Calculated properties

Ba2CuGeSi2 in #44 / r2SCAN+rVV10 / bulk modulus B 58 GPa
Nb5CuSn3 in #193 / r2SCAN / bulk modulus B 165 GPa
Pa2ZnAl3 in #194 / r2SCAN / bulk modulus B 97 GPa
Hf2AuSb3 in #115 / r2SCAN / bulk modulus B 107 GPa
AuInTe2 in #72 / r2SCAN+rVV10 / bulk modulus B 23 GPa
RbCd4As3 in #166 / r2SCAN / bulk modulus B 39 GPa
Sc2TiN3 in I4/mmm / r2SCAN+rVV10 / bulk modulus B 239 GPa
K3AsSe3 in P213 / r2SCAN+rVV10 / bulk modulus B 17 GPa
Y3Rh in #62, spin-unpolarized / r2SCAN / bulk modulus B 56 GPa
Ti3Mn2In in P4/mmm / r2SCAN / bulk modulus B 153 GPa
Sc3SnN2 in P63/mmc / r2SCAN / bulk modulus B 138 GPa
Sc3AsTe3 in #11 / r2SCAN+rVV10 / bulk modulus B 51 GPa